| Crystal | Theory | Remark | Result |
|---|---|---|---|
| Ga$_{0.875}$In$_{0.125}$P/aluminum phosphide heterostructure on a (001) Al$_{0.4375}$Ga$_{0.5625}$P substrate | HSE06+SOC | - | conduction band lineup (AlP measured from Ga0.875In0.125P) -0.558 eV; valence band lineup (Ga0.875In0.125P measured from AlP) 0.651 eV; theoretical band gap of Ga0.875In0.125P 2.131 eV; theoretical band gap of AlP 2.224 eV |
| AlSb$_{0.8125}$As$_{0.1875}$/Ga$_{0.1875}$In$_{0.8125}$As heterostructure on a (001) InAs substrate | HSE06+SOC | - | conduction band lineup (Ga0.1875In0.8125As measured from AlSb0.8125As0.1875) -1.256 eV; valence band lineup (AlSb0.8125As0.1875 measured from Ga0.1875In0.8125As) 0.046 eV; theoretical band gap of AlSb0.8125As0.1875 1.472 eV; theoretical band gap of Ga0.1875In0.8125As 0.262 eV |
| Hg$_{0.5}$Cd$_{0.5}$Se$_{0.6875}$Te$_{0.3125}$/Ga$_{0.125}$In$_{0.875}$As heterostructure on a (110) InAs$_{0.9375}$Sb$_{0.0625}$ substrate | HSE06+SOC | this method failed a lab check: barrier for electrons | conduction band lineup (Ga0.125In0.875As measured from Hg0.5Cd0.5Se0.6875Te0.3125) -0.118 eV |
| GaAs0.8125Sb0.1875/AlAs on GaAs(001) | HSE06+SOC | - | conduction band lineup (AlAs measured from GaAs$_{0.8125}$Sb$_{0.1875}$) 0.079 eV; valence band lineup (GaAs$_{0.8125}$Sb$_{0.1875}$ measured from AlAs) 0.903 eV; theoretical band gap of GaAs$_{0.8125}$Sb$_{0.1875}$ 0.989 eV; theoretical band gap of AlAs 1.971 eV |